[r2SCAN meta-GGA] tetragonal In₃AlP₄ (space group I-42m), neutral vacant In site (Vac_In) (site 2 of 2), simulation box of 32 atoms (remark: doubtful): total spin magnetic moment of the cell = 0.185 μ_B, largest local spin magnetic moment μ_spin = 0.020 μ_B
[rMS-RPBEl] monoclinic K₂ScInO₄ (space group P2/m), N on the O site (N_O) (next to 2 In and 1 Sc), 1 out of 16: total spin magnetic moment of the cell = 1 μ_B, largest local spin magnetic moment μ_spin = 0.531 μ_B
[DFT-LDA] Bi₂S₂Se, As on the Se site (As_Se) in a sheet, 1 out of 7: total spin magnetic moment of the cell = 0.997 μ_B, largest local spin magnetic moment μ_spin = 0.359 μ_B
[GGA-PBEsol] R-phase BiFeO₃, Ag on the Bi site (Ag_Bi), 1 out of 6: total spin magnetic moment of the cell = 0.000 μ_B, largest local spin magnetic moment μ_spin = 3.465 μ_B
[r2SCAN+D3(BJ)] orthorhombic MgZnSiO₄ (space group Pmc2₁), neutral vacant Mg site (Vac_Mg), simulation box of 28 atoms: total spin magnetic moment of the cell = 2 μ_B, largest local spin magnetic moment μ_spin = 0.227 μ_B
[r2SCAN meta-GGA] rhombohedral CsLaTe₂ (space group R-3m), neutral vacant Te site (Vac_Te), simulation box of 28 atoms (remark: doubtful: the moment doesn't fit the electron count, so bands are partly filled on this k-mesh): total spin magnetic moment of the cell = 0.848 μ_B, largest local spin magnetic moment μ_spin = 0.058 μ_B
[DFT-LDA] β-In₂S₃, Sb on the S site (Sb_S) (site 1 of 3), 1 out of 24 (remark: doubtful): total spin magnetic moment of the cell = 0.096 μ_B, largest local spin magnetic moment μ_spin = 0.051 μ_B
[r2SCAN+D4] orthorhombic NaCaClBr₂ (space group Cmcm), neutral vacant Br site (Vac_Br), simulation box of 30 atoms: total spin magnetic moment of the cell = 1 μ_B, largest local spin magnetic moment μ_spin = 0.085 μ_B